Relaxed structures from a DFT study of interstitial Ni at the perfect screw dislocation in GaAs (F-43m)

They can include metastable forms and reference structures, such as a clean host or a free molecule. Learned potentials proposed many of the starting structures, and made any amorphous part.

The defect in the dipole's cell (As288Ga288Ni, charge +2), relaxed in r2SCAN:
577
Lattice="21.2493 -19.6576 2.0034 20.655 19.6576 -2.0062 0 0 16.0337" pbc="T T T"
Ga 30.105 10.234 -0.981
As 13.838 9.347 -0.757
As 27.776 9.459 -0.771
Ga 13.834 6.892 -0.68
As 25.467 6.179 -0.571
Ga 16.151 10.179 -0.605
Ga 23.12 10.262 -0.578
As 16.149 12.635 -0.574
Ga 25.427 13.563 -0.606
As 18.508 6.124 -0.509
Ga 20.817 6.965 -0.492
As 20.807 9.422 -0.539
As 23.112 12.721 -0.518
Ga 18.458 13.476 -0.484
Ga 18.536 3.671 -0.358
As 18.434 15.931 -0.339
Ga 20.733 16.785 -0.308
Ga 23.221 0.437 -0.048
Ga 40.721 0.401 0.015
As 20.657 19.235 -0.038
Ga 5.786 0.485 0.107
As 25.692 -3.664 0.405
Ga 14.118 -2.953 0.386
As 5.685 2.925 0.385
Ga 35.98 3.62 0.429
Ga 28.004 -2.828 0.498
Ga 29.974 0.481 0.527
As 33.669 2.765 0.609
Ga 8 3.697 0.622
As 11.849 -3.879 0.693
As 8.006 6.163 0.737
As 30.407 -6.951 0.848
Ga 11.808 -6.295 0.772
Ga 31.286 6.953 0.891
As 10.335 9.397 0.985
As 31.288 9.412 0.973
As 9.456 -6.967 1.113
Ga 10.327 6.937 1.066
Ga 32.718 -6.155 1.195
As 28.943 6.234 1.193
Ga 12.666 10.167 1.207
As 32.706 -3.677 1.273
As 12.725 2.785 1.333
Ga 28.953 3.802 1.252
Ga 26.613 10.284 1.272
As 26.613 12.746 1.349
As 15.016 6.089 1.369
Ga 24.3 6.999 1.44
As 17.322 9.378 1.416
As 24.294 9.457 1.408
Ga 14.981 13.447 1.42
Ga 7.04 -2.764 1.519
Ga 15.028 3.632 1.523
As 21.988 6.158 1.519
Ga 17.328 6.921 1.473
Ga 19.634 10.216 1.466
As 19.623 12.673 1.514
Ga 21.932 13.515 1.51
As 4.738 -3.634 1.575
Ga 35.029 -2.926 1.575
As 26.66 2.898 1.585
As 10.713 -0.565 1.663
As 19.707 2.852 1.683
Ga 22.006 3.702 1.67
As 21.898 15.969 1.669
As 34.903 -0.478 1.912
Ga 12.947 0.371 1.923
Ga 26.583 0.431 1.945
As 17.497 -0.451 2.03
As 24.321 -0.4 2.014
Ga 2.278 0.44 1.996
Ga 19.785 0.404 1.981
Ga 37.223 0.376 2.003
As 6.957 -0.329 2.091
As 20.003 -16.806 2.291
Ga 22.305 -15.952 2.306
As 22.191 -3.693 2.3
Ga 17.566 -2.905 2.283
Ga 24.49 -2.843 2.344
As 22.282 -13.497 2.449
As 15.266 -3.749 2.408
As 37.17 2.817 2.383
Ga 4.53 3.732 2.406
Ga 17.625 -12.74 2.493
Ga 24.593 -12.661 2.522
As 17.618 -10.281 2.548
Ga 19.93 -9.444 2.499
As 19.919 -6.986 2.451
Ga 15.276 -6.205 2.544
Ga 22.228 -6.148 2.457
As 15.31 -13.576 2.591
As 24.592 -10.202 2.554
As 26.91 -6.904 2.615
As 29.262 -3.624 2.623
Ga 10.61 -2.911 2.614
Ga 26.905 -9.361 2.687
As 9.173 3.015 2.724
Ga 32.482 3.661 2.739
Ga 12.963 -9.476 2.757
As 12.966 -7.026 2.772
Ga 29.24 -6.097 2.791
As 32.476 6.121 2.831
Ga 30.112 10.254 3.028
Ga 9.074 0.61 3.067
Ga 29.97 0.657 3.053
As 11.521 6.107 3.137
As 33.922 -7.04 3.19
Ga 8.287 -6.096 3.18
Ga 11.521 3.64 3.234
Ga 27.777 7.022 3.244
As 27.781 9.476 3.248
Ga 31.573 -2.918 3.327
As 30.125 3.061 3.252
Ga 13.84 6.91 3.333
As 13.834 9.368 3.257
As 8.311 -3.625 3.356
As 25.466 6.193 3.438
Ga 16.151 10.186 3.404
Ga 23.119 10.254 3.43
As 16.146 12.643 3.436
Ga 25.423 13.553 3.394
As 18.503 6.113 3.501
Ga 20.813 6.957 3.517
As 20.805 9.414 3.469
As 23.11 12.711 3.488
Ga 18.455 13.481 3.526
As 36.224 -3.755 3.556
Ga 3.542 -2.83 3.636
As 16.219 2.812 3.589
Ga 25.48 3.737 3.567
Ga 38.522 -2.906 3.685
As 23.179 2.892 3.692
Ga 18.528 3.657 3.657
As 18.429 15.938 3.675
Ga 20.728 16.791 3.706
As 38.459 -0.453 3.944
As 27.874 -0.332 3.941
As 3.385 -0.391 3.984
As 20.943 -0.423 4.011
Ga 16.269 0.374 3.982
Ga 23.209 0.444 3.989
Ga 33.913 0.378 4.046
Ga 40.748 0.403 3.996
As 20.641 19.241 3.988
As 13.941 -0.477 4.076
Ga 5.652 0.442 4.069
As 23.477 -16.769 4.287
Ga 18.824 -15.996 4.326
As 18.733 -3.724 4.302
Ga 21.03 -2.874 4.276
As 31.681 -0.571 4.296
Ga 18.758 -6.18 4.449
As 25.691 -3.638 4.405
Ga 14.078 -2.923 4.396
As 5.706 2.91 4.395
Ga 35.992 3.64 4.449
As 18.801 -13.539 4.476
As 25.759 -13.471 4.532
Ga 21.112 -12.696 4.461
As 21.104 -10.238 4.505
Ga 23.418 -9.4 4.542
As 16.45 -7.016 4.534
As 23.41 -6.94 4.484
Ga 27.994 -2.776 4.472
Ga 14.147 -12.753 4.64
Ga 16.456 -9.472 4.568
Ga 25.724 -6.1 4.576
As 33.688 2.792 4.63
Ga 28.072 -12.653 4.703
As 14.145 -10.302 4.713
As 28.075 -10.201 4.711
As 11.744 -3.657 4.68
Ga 7.994 3.834 4.682
Ga 11.759 -6.142 4.772
As 7.985 6.256 4.76
Ga 30.401 -9.426 4.938
As 30.411 -6.97 4.852
Ga 31.285 6.959 4.898
As 10.337 9.41 4.993
As 31.289 9.417 4.978
As 9.449 -6.939 5.129
Ga 10.33 6.953 5.072
Ga 32.763 -6.3 5.186
As 32.807 -3.882 5.248
As 28.95 6.218 5.22
Ga 12.667 10.169 5.241
Ga 28.931 3.772 5.314
Ga 26.602 10.297 5.281
As 12.718 2.736 5.371
As 15.01 6.074 5.378
As 17.321 9.375 5.423
As 24.291 9.453 5.42
As 26.598 12.749 5.361
Ga 14.983 13.441 5.439
Ga 7.058 -2.806 5.493
Ga 15.024 3.609 5.542
As 21.987 6.159 5.531
Ga 17.324 6.916 5.482
Ga 24.297 6.996 5.454
Ga 19.634 10.216 5.473
As 19.627 12.675 5.52
Ga 21.939 13.519 5.516
As 4.743 -3.651 5.574
Ga 35.077 -2.957 5.575
As 26.638 2.936 5.589
Ga 9.037 0.559 5.674
As 19.716 2.853 5.695
Ga 22.017 3.704 5.681
As 21.909 15.977 5.673
As 35.14 -0.506 5.926
Ga 26.68 0.493 5.893
As 17.512 -0.454 5.989
As 6.828 -0.385 6.022
As 24.402 -0.379 6.006
Ga 2.277 0.44 6.043
Ga 19.797 0.404 5.978
Ga 37.382 0.378 6.01
Ga 12.848 0.332 6.138
As 20.006 -16.807 6.295
Ga 22.307 -15.958 6.309
As 22.206 -3.68 6.314
Ga 17.564 -2.904 6.283
As 15.264 -3.753 6.391
Ga 24.506 -2.826 6.356
As 37.197 2.813 6.384
Ga 4.528 3.731 6.389
As 22.286 -13.502 6.455
Ga 17.631 -12.729 6.504
Ga 24.595 -12.663 6.531
Ga 19.936 -9.436 6.51
As 19.926 -6.977 6.463
Ga 15.278 -6.208 6.54
Ga 22.236 -6.138 6.467
As 15.319 -13.561 6.61
As 17.624 -10.272 6.561
As 24.587 -10.207 6.561
As 26.898 -6.929 6.615
As 29.219 -3.661 6.593
Ga 12.963 -9.471 6.732
Ga 26.905 -9.388 6.688
As 12.96 -7.017 6.721
As 9.167 2.872 6.656
Ga 29.219 -6.122 6.786
Ga 10.609 -3.01 6.825
Ga 32.452 3.657 6.753
As 32.465 6.121 6.839
As 31.658 -0.595 6.851
Ga 30.108 10.248 7.038
Ga 31.558 -3.026 7.127
As 10.694 -0.585 7.085
As 11.504 6.103 7.14
As 33.921 -7.042 7.243
Ga 8.267 -6.101 7.2
Ga 11.475 3.641 7.209
Ga 27.766 7.054 7.238
As 30.113 2.952 7.266
Ga 13.834 6.891 7.341
As 13.839 9.345 7.268
As 27.772 9.493 7.251
As 8.269 -3.643 7.396
Ga 16.152 10.178 7.414
Ga 23.123 10.263 7.439
As 16.149 12.634 7.448
Ga 25.429 13.561 7.412
As 18.509 6.126 7.51
As 25.469 6.192 7.452
Ga 20.819 6.967 7.527
As 20.809 9.423 7.479
As 23.113 12.721 7.5
Ga 18.458 13.475 7.534
As 36.221 -3.763 7.587
Ga 3.558 -2.824 7.64
As 16.241 2.819 7.604
Ga 25.493 3.735 7.609
Ga 38.518 -2.91 7.705
As 23.191 2.892 7.709
Ga 18.539 3.674 7.663
As 18.434 15.93 7.685
Ga 20.733 16.784 7.712
Ga 33.808 0.33 7.848
As 38.46 -0.462 8.006
As 3.482 -0.379 8.001
As 20.973 -0.409 8.026
As 27.747 -0.406 7.968
Ga 16.427 0.384 7.983
Ga 23.28 0.444 8.006
Ga 40.736 0.402 8.032
Ga 29.922 0.62 8.046
As 20.655 19.234 7.986
As 14.187 -0.499 8.062
Ga 5.786 0.485 8.125
As 23.472 -16.766 8.3
Ga 18.838 -15.987 8.335
As 18.733 -3.71 8.31
Ga 21.037 -2.863 8.288
As 25.693 -3.657 8.414
Ga 14.121 -2.949 8.405
As 5.685 2.925 8.403
Ga 35.981 3.611 8.44
As 18.81 -13.534 8.483
As 25.762 -13.47 8.544
Ga 21.118 -12.695 8.467
As 21.108 -10.238 8.513
As 16.444 -7.005 8.544
As 23.409 -6.945 8.493
Ga 18.756 -6.169 8.459
Ga 28.007 -2.83 8.497
Ga 14.136 -12.736 8.65
Ga 16.45 -9.464 8.578
Ga 23.419 -9.402 8.552
Ga 25.722 -6.114 8.581
As 33.67 2.74 8.602
Ga 8 3.698 8.639
Ga 28.068 -12.633 8.747
As 14.129 -10.273 8.72
As 28.073 -10.183 8.736
As 11.852 -3.874 8.711
Ga 11.812 -6.289 8.79
As 8.006 6.165 8.754
Ga 30.405 -9.416 8.95
As 30.402 -6.953 8.856
Ga 31.3 6.977 8.91
As 10.332 9.402 9.001
As 31.296 9.431 8.991
As 9.459 -6.956 9.13
Ga 10.326 6.941 9.083
Ga 32.722 -6.182 9.186
As 32.724 -3.714 9.229
As 28.948 6.295 9.211
Ga 12.661 10.18 9.226
As 12.724 2.788 9.35
Ga 28.976 3.884 9.284
Ga 26.613 10.289 9.303
As 15.014 6.092 9.389
As 17.321 9.38 9.435
As 24.295 9.461 9.429
As 26.614 12.75 9.373
Ga 14.973 13.452 9.437
Ga 7.04 -2.764 9.537
Ga 15.026 3.635 9.541
As 21.99 6.161 9.539
Ga 17.328 6.924 9.49
Ga 24.3 7.004 9.462
Ga 19.633 10.218 9.484
As 19.622 12.674 9.533
Ga 21.931 13.515 9.528
As 4.738 -3.635 9.593
Ga 35.039 -2.926 9.578
As 26.703 2.936 9.608
As 10.71 -0.563 9.679
As 19.714 2.854 9.702
Ga 22.015 3.705 9.69
As 21.896 15.969 9.689
As 34.908 -0.483 9.903
Ga 12.943 0.373 9.94
As 17.508 -0.447 10.05
Ga 2.277 0.439 10.017
Ga 19.801 0.407 10.005
Ga 37.228 0.371 10.004
Ga 26.766 0.483 10.01
As 24.463 -0.373 10.066
As 6.956 -0.328 10.109
As 20.007 -16.805 10.309
Ga 22.307 -15.952 10.324
As 22.223 -3.675 10.321
Ga 17.573 -2.9 10.302
As 15.271 -3.744 10.425
Ga 24.533 -2.827 10.376
As 37.166 2.812 10.398
Ga 4.53 3.732 10.424
As 22.282 -13.497 10.466
Ga 17.627 -12.739 10.509
Ga 24.592 -12.663 10.539
Ga 19.936 -9.438 10.516
As 19.93 -6.978 10.468
Ga 22.242 -6.135 10.475
Ga 30.267 0.724 10.513
As 15.312 -13.579 10.604
As 17.623 -10.278 10.564
As 24.59 -10.203 10.571
As 26.902 -6.911 10.628
Ga 15.282 -6.199 10.561
As 29.233 -3.644 10.627
Ga 10.61 -2.909 10.631
Ga 26.901 -9.366 10.703
As 9.172 3.017 10.741
Ga 32.508 3.67 10.738
Ga 12.972 -9.465 10.774
As 12.971 -7.016 10.79
Ga 29.228 -6.11 10.803
As 32.49 6.127 10.842
Ga 30.113 10.254 11.05
Ga 9.073 0.612 11.085
As 33.91 -7.024 11.211
Ga 8.288 -6.093 11.2
Ga 31.553 -2.967 11.228
As 30.163 3.043 11.219
As 11.519 6.111 11.153
Ga 11.52 3.643 11.251
Ga 27.785 7.013 11.283
As 13.828 9.38 11.277
As 27.784 9.47 11.277
As 8.312 -3.623 11.375
Ga 13.836 6.919 11.351
Ga 16.147 10.192 11.422
Ga 23.118 10.255 11.449
Ga 25.423 13.553 11.416
As 18.501 6.115 11.517
As 25.469 6.195 11.46
Ga 20.811 6.959 11.533
As 20.805 9.416 11.486
As 16.138 12.649 11.454
As 23.11 12.712 11.506
Ga 18.45 13.484 11.543
As 36.208 -3.75 11.577
As 16.216 2.813 11.603
Ga 25.493 3.741 11.589
Ga 38.51 -2.905 11.704
Ga 3.541 -2.832 11.655
As 23.191 2.891 11.71
Ga 18.526 3.658 11.67
As 18.42 15.94 11.693
Ga 20.721 16.791 11.724
As 31.697 -0.601 11.877
As 38.437 -0.453 11.966
As 3.384 -0.392 12.004
As 20.978 -0.418 12.024
Ga 16.262 0.374 11.992
Ga 23.259 0.442 12.006
Ga 40.732 0.401 12.017
As 20.631 19.241 12.006
As 13.935 -0.477 12.09
As 28.159 -0.309 12.102
Ga 5.65 0.442 12.088
Ga 33.903 0.374 12.06
As 23.477 -16.769 12.306
Ga 18.821 -15.998 12.342
As 18.744 -3.72 12.318
Ga 21.044 -2.871 12.293
As 25.733 -3.626 12.431
Ga 14.076 -2.923 12.411
As 5.707 2.911 12.413
As 18.8 -13.54 12.493
As 25.76 -13.471 12.549
Ga 21.112 -12.696 12.478
As 21.107 -10.235 12.522
As 23.419 -6.933 12.503
Ga 18.764 -6.176 12.466
Ga 28.055 -2.767 12.536
Ga 35.98 3.63 12.469
Ga 16.462 -9.469 12.585
Ga 23.421 -9.396 12.56
As 16.456 -7.013 12.55
Ga 25.736 -6.092 12.596
As 33.672 2.783 12.648
Ga 14.158 -12.748 12.654
Ga 28.073 -12.652 12.721
As 14.151 -10.298 12.729
As 28.075 -10.198 12.728
As 11.743 -3.657 12.697
Ga 7.994 3.836 12.7
Ga 11.759 -6.142 12.79
As 7.985 6.258 12.777
As 30.406 -6.962 12.869
Ga 31.286 6.937 12.916
Ga 30.4 -9.418 12.955
As 10.335 9.417 13.01
As 31.286 9.399 12.995
As 9.45 -6.94 13.148
Ga 10.33 6.958 13.089
Ga 32.75 -6.252 13.203
As 32.759 -3.826 13.247
As 28.968 6.136 13.233
Ga 12.659 10.194 13.258
Ga 26.603 10.291 13.305
Ni 30.198 0.021 13.425
As 12.717 2.736 13.386
Ga 28.962 3.658 13.355
As 15.008 6.074 13.392
As 17.319 9.376 13.437
As 24.29 9.452 13.437
As 26.598 12.744 13.382
Ga 7.058 -2.807 13.511
As 21.985 6.159 13.545
Ga 17.322 6.917 13.497
Ga 24.295 6.994 13.472
Ga 19.632 10.217 13.49
As 19.625 12.676 13.535
Ga 14.974 13.453 13.457
Ga 21.937 13.52 13.532
As 4.743 -3.651 13.594
Ga 35.042 -2.945 13.589
As 26.638 2.91 13.608
Ga 15.022 3.61 13.556
Ga 9.037 0.559 13.691
As 19.711 2.852 13.704
Ga 22.012 3.704 13.69
As 21.908 15.977 13.688
Ga 26.727 0.469 13.94
As 17.503 -0.458 13.992
As 35.078 -0.5 13.975
As 6.829 -0.386 14.039
As 24.429 -0.389 14.034
Ga 19.785 0.402 13.972
Ga 37.336 0.368 14.033
Ga 2.271 0.44 14.06
Ga 12.845 0.331 14.154
As 20 -16.808 14.313
Ga 22.303 -15.96 14.326
As 22.213 -3.682 14.331
Ga 17.561 -2.908 14.294
As 15.261 -3.757 14.405
Ga 24.519 -2.837 14.373
As 37.186 2.808 14.406
Ga 4.526 3.731 14.406
As 22.284 -13.503 14.472
Ga 17.628 -12.734 14.522
Ga 24.594 -12.664 14.547
Ga 19.935 -9.438 14.528
As 19.928 -6.979 14.481
Ga 22.239 -6.14 14.485
As 15.315 -13.569 14.626
As 17.623 -10.275 14.578
As 24.588 -10.207 14.578
As 26.901 -6.93 14.636
Ga 15.275 -6.213 14.556
As 29.234 -3.668 14.641
Ga 12.96 -9.481 14.749
Ga 26.905 -9.388 14.706
As 12.957 -7.024 14.737
As 9.167 2.872 14.673
Ga 29.222 -6.122 14.814
Ga 10.607 -3.011 14.843
Ga 32.415 3.618 14.786
As 32.453 6.09 14.859
As 10.692 -0.586 15.103
As 31.601 -0.556 15.137
Ga 8.266 -6.104 15.219
Ga 31.56 -2.978 15.178
Ga 11.476 3.641 15.225
As 11.505 6.103 15.155
Ga 27.778 7.008 15.246
As 33.905 -7.009 15.264
As 30.122 2.762 15.318
As 8.268 -3.646 15.414
As 36.201 -3.752 15.602
As 16.239 2.816 15.617
Ga 25.481 3.723 15.624
Ga 38.502 -2.907 15.723
Ga 3.556 -2.822 15.656
As 23.174 2.888 15.716
Ga 33.766 0.359 15.932
As 38.439 -0.46 16.026
As 3.482 -0.378 16.015
As 20.929 -0.419 16.021
As 27.767 -0.405 16.044
Ga 16.424 0.38 15.992
As 14.185 -0.502 16.075
As 23.47 -16.766 16.317
As 18.721 -3.719 16.323
Ga 21.023 -2.871 16.296
Ga 18.829 -15.992 16.352
As 18.806 -13.538 16.501
Ga 21.114 -12.698 16.484
As 21.106 -10.242 16.53
As 23.408 -6.949 16.512
Ga 18.748 -6.177 16.473
As 25.762 -13.47 16.561
Ga 16.443 -9.473 16.595
Ga 23.418 -9.406 16.569
As 16.437 -7.014 16.56
Ga 25.721 -6.119 16.602
Ga 14.125 -12.754 16.667
As 14.121 -10.288 16.737
Ga 28.069 -12.631 16.765
As 28.075 -10.181 16.754
Ga 30.408 -9.414 16.971
